Computed values

an unsupported 6-cation-layer slab model of the rutile (P42/mnm) SnO$_{2}$ (110) surface (2×1 cell, bare, doped with 2 In for Sn and 1 O vacancy per 43 Å² cell, dopants in the outermost cation layer) was studied in r2SCAN+rVV10 (remark: not checked against measurements), where its mean effective coordination number of In equals 5.0, its mean bond length of In equals 2.125 Å, its mean Bader charge of In equals 1.94 e, its shortest distance from In to In equals 3.67 Å, its shortest distance from In to O vacancy equals 2.13 Å and its mean change in the bond vectors far from the dopants equals 0.01 Å.